With r2SCAN, we obtain for PdAg3 [I4/mmm] an avg. Bader charge (Pd) of -0.22 e and an avg. Bader charge (Ag) of 0.07 e.

With r2SCAN, we obtain for ScRh2Ir [Cmmm, #65] an avg. Bader charge (Sc) of 1.53 e, an avg. Bader charge (Rh) of -0.52 e and an avg. Bader charge (Ir) of -0.49 e.

With r2SCAN+rVV10, we obtain for Ba2Pt4AgBi3 [P-4m2] an avg. Bader charge (Ba) of 1.33 e, an avg. Bader charge (Pt) of -0.92 e, an avg. Bader charge (Ag) of -0.01 e and an avg. Bader charge (Bi) of 0.34 e.

Calculations on Ti6InGa2 [P4_2/mnm, #136] with r2SCAN yield an avg. Bader charge (Ti) of 0.60 e, an avg. Bader charge (In) of -0.92 e and an avg. Bader charge (Ga) of -1.30 e.

With r2SCAN, we obtain for gadolinium fluoride sulfate [Pnma, #62] an avg. Bader charge (Gd) of 2.36 e, an avg. Bader charge (S) of 4.13 e, an avg. Bader charge (O) of -1.43 e and an avg. Bader charge (F) of -0.78 e.

Calculations on Ba3GeO [Pnma] with r2SCAN+rVV10 yield an avg. Bader charge (Ba) of 1.21 e, an avg. Bader charge (Ge) of -2.14 e and an avg. Bader charge (O) of -1.48 e.

Calculations on Na2HgPb [Cmcm, #63] with r2SCAN yield an avg. Bader charge (Na) of 0.79 e, an avg. Bader charge (Hg) of -0.58 e and an avg. Bader charge (Pb) of -1.00 e.

With r2SCAN, we obtain for MgZrCr [P4/nmm, #129] an avg. Bader charge (Mg) of 0.31 e, an avg. Bader charge (Zr) of 0.14 e and an avg. Bader charge (Cr) of -0.45 e.

With r2SCAN+rVV10, we obtain for KTe2I8 [C2/m, #12] an avg. Bader charge (K) of 0.88 e, an avg. Bader charge (Te) of 0.75 e and an avg. Bader charge (I) of -0.30 e.

Calculations on Mg6CuZn [I4/mmm, #139] with r2SCAN yield an avg. Bader charge (Mg) of 0.72 e, an avg. Bader charge (Cu) of -2.19 e and an avg. Bader charge (Zn) of -2.13 e.

With r2SCAN+rVV10, we obtain for FrLuCuS3 [Cmcm, #63] an avg. Bader charge (Fr) of 0.83 e, an avg. Bader charge (Lu) of 1.97 e, an avg. Bader charge (Cu) of 0.60 e and an avg. Bader charge (S) of -1.13 e.

Calculations on Ba3Mn2Ge4O14 [C2] with r2SCAN+U yield an avg. Bader charge (Ba) of 1.65 e, an avg. Bader charge (Mn) of 1.84 e, an avg. Bader charge (Ge) of 2.43 e and an avg. Bader charge (O) of -1.31 e.

Calculations on GdY2Mg3HgAl2 [Amm2, #38] with r2SCAN yield an avg. Bader charge (Gd) of 1.27 e, an avg. Bader charge (Y) of 1.48 e, an avg. Bader charge (Mg) of 1.34 e, an avg. Bader charge (Hg) of -3.12 e and an avg. Bader charge (Al) of -2.57 e.

Calculations on Sc4Mg3Ag2 [C2/m, #12] with r2SCAN yield an avg. Bader charge (Mg) of 0.76 e and an avg. Bader charge (Ag) of -2.17 e.

With r2SCAN, we obtain for Ni2CoTe2 [Ibam] an avg. Bader charge (Ni) of 0.09 e, an avg. Bader charge (Co) of -0.02 e and an avg. Bader charge (Te) of -0.08 e.

With r2SCAN, we obtain for Sn3SbAs4 [Cmmm, #65] an avg. Bader charge (Sn) of 0.73 e, an avg. Bader charge (Sb) of 0.53 e and an avg. Bader charge (As) of -0.68 e.

With r2SCAN, we obtain for Ta4Ru5Al [P4/mmm] an avg. Bader charge (Ta) of 1.24 e, an avg. Bader charge (Ru) of -1.37 e and an avg. Bader charge (Al) of 1.90 e.

With r2SCAN, we obtain for BiCuMgS3 [P2_1/m, #11] an avg. Bader charge (Bi) of 1.41 e, an avg. Bader charge (Cu) of 0.43 e, an avg. Bader charge (Mg) of 1.70 e and an avg. Bader charge (S) of -1.18 e.

Calculations on C10H12N2O8S2 [P-1, #2] with r2SCAN+rVV10 yield an avg. Bader charge (C) of 0.21 e, an avg. Bader charge (H) of 0.21 e, an avg. Bader charge (O) of -1.21 e, an avg. Bader charge (N) of -1.37 e and an avg. Bader charge (S) of 3.95 e.

With r2SCAN, we obtain for MnPdAuAl [F-43m, #216] an avg. Bader charge (Mn) of 0.93 e, an avg. Bader charge (Pd) of -1.08 e, an avg. Bader charge (Au) of -1.58 e and an avg. Bader charge (Al) of 1.72 e.

Calculations on YPt2Al2 [I4/mmm, #139] with r2SCAN yield an avg. Bader charge (Y) of 1.86 e, an avg. Bader charge (Pt) of -2.91 e and an avg. Bader charge (Al) of 1.98 e.

With r2SCAN, we obtain for Cu4InGe [F-43m, #216] an avg. Bader charge (Cu) of -0.12 e, an avg. Bader charge (In) of 0.53 e and an avg. Bader charge (Ge) of -0.07 e.

Calculations on La6InSb2Te3 [C2/m, #12] with r2SCAN+rVV10 yield an avg. Bader charge (La) of 1.53 e, an avg. Bader charge (In) of -1.68 e, an avg. Bader charge (Sb) of -1.68 e and an avg. Bader charge (Te) of -1.37 e.

With r2SCAN, we obtain for Sc4CoGa12 [Im-3m] an avg. Bader charge (Sc) of 1.46 e, an avg. Bader charge (Co) of -0.59 e and an avg. Bader charge (Ga) of -0.44 e.